Compound; Space group; Case; Theory; Remark; Electron work function [eV]
As1 Ga1 Mg1 (001); C2, no. 5; 7.5-Å-thick slab; WC; doubtful; 3.11
RhIn4; P4/mmm; (001) surface, 17.9 Å film; PBEsol; -; 3.95
Cu1 Rh3 (10-10); R-3m, no. 166; 7.7-Å-thick slab; HSE06; -; 4.73
Co3 Mn1 (100); I4/mmm, no. 139; 8.6-Å-thick slab; HSE06; doubtful; 3.96
Ag2 In5 Sr1; -; slab cut parallel to the (010) plane, thickness ≈ 12 Å, indices referred to the ordered cell, Ga substituted for the outermost In; HSE03; -; 4.14
Co2 Cu1 Ti3 (10-10); P-3m1, no. 164; 10.9-Å-thick slab; PBEsol; -; 3.89
In1 Ni8 Sn2 (001); Immm, no. 71; 16.4-Å-thick slab; OFR2; -; 4.59
Au3 In1 Sc4 (11-20); R-3m, no. 166; 4.8-Å-thick slab; SOGGA; -; 3.82